Calculated properties

Q: What does GFN1-xTB (tight binding) give for a 2D slab of PtZrS4 (-1% in-plane uniaxial strain perpendicular to the shortest lattice vector)?
A: The E_strain is 0.434 meV/atom and the 2D uniaxial stress σ (positive in tension) is -0.347 N/m.

Task: estimate the SevenNet-0 (machine-learned potential) result for MnTe [Fm-3m] ((111) biaxial strain, ε_∥ = +1.5%, ε_⊥ = 0) (remark: not the ground state).
Answer: E_strain 2.466 meV/atom and half-trace of the in-plane stress tensor (compression negative) 1.102 GPa

Task: estimate the r²SCAN+rVV10 result for PbSbAsO6 [P-31c] (biaxial ε_∥ = +1.2%, (0001) plane) (remark: doubtful: it includes the strain energy of another functional's geometry).
Answer: E_strain 7.583 meV/atom

Q: What does PET-OMAD-S (machine-learned potential) give for Zn4S3O [Cm] ((010) biaxial strain, ε_∥ = +2.4%, ε_⊥ = 0)?
A: The E_strain is 11.82 meV/atom and the half-trace of the in-plane stress tensor (compression negative) is 4.360 GPa.

Q: What does DFT (PBE) give for GeO2 [Cc] (biaxial ε_∥ = +1.5%, (001) plane)?
A: The E_strain is 1.019 meV/atom and the half-trace of the in-plane stress tensor (compression negative) is 0.910 GPa.

Task: estimate the PBE+D3(BJ) result for MoWS2Se2 [P3m1] ([11-20], [0001] shear strain component = +2.4%).
Answer: E_strain 0.741 meV/atom and stress in shear 0.519 GPa

Q: What does MACE-MPA-0 (machine-learned potential) give for MoPt2-type Ni2V (uniaxially strained by -3% along [010])?
A: The E_strain is 3.296 meV/atom and the uniaxial normal stress (compression negative) is -2.769 GPa.

Task: estimate the PET-OMat-S+D3(BJ) (machine-learned potential) result for MnPbI4 [R-3m] (biaxial ε_∥ = +0.5%, (0001) plane).
Answer: E_strain 0.245 meV/atom and half-trace of the in-plane stress tensor (compression negative) 0.213 GPa